Simulation summary

A Zn atom (bonded to 4 O at 1.93 to 2.07 Å) in amorphous Ga-Zn-O with Ga:Zn = 1:5 (pristine structure from quench run 1) was studied in r2SCAN meta-GGA (remark: such values missed their lab check; a learned potential made the glass), where its quadrupole coupling C_Q of ⁶⁷Zn equals 13.4 MHz and its field-gradient asymmetry η equals 0.72.
The band of the Si-N stretch of NH2 bonded to Si (mixed with the motion of the slab's own bonds; 2 modes per cell) at the reacting site after the step N-H* + MoCl5 → N-MoCl4* + HCl on β-Si3N4(0001) with NH2 and NH coverages of 6.0 and 6.0 nm⁻² (in-plane cell area of 1.5 nm²) was studied in r²SCAN+rVV10 (remark: such values missed their lab check in r2SCAN+rVV10; the product may have lower forms), where its harmonic wavenumber of the band's lowest mode equals 856 cm-1 and its harmonic wavenumber of the band's highest mode equals 876 cm-1.
Within r²SCAN+rVV10, SrCp2 adsorbed on bare Cu(111) (undissociated, 1.14 molecules/nm²) is found to have a shortest bond from adsorbate Sr to surface Cu of 3.03 Å, a shortest bond from adsorbate C to surface Cu of 2.32 Å, a largest change in Sr-C bond length on adsorption of 0.206 Å, a largest change in C-C bond length on adsorption of -0.021 Å and a largest change in C-H bond length on adsorption of 0.019 Å.
the gas-phase reaction SiH3Cl + H2O → SiH2Cl(OH) + H2 was studied in r²SCAN-D4//PBE0-D3(BJ) (remark: not checked against measurements; the barrier from the reactants' complex may be much higher), where its activation enthalpy at 298 K (one step, from separated reactants) equals 112.8 kJ/mol.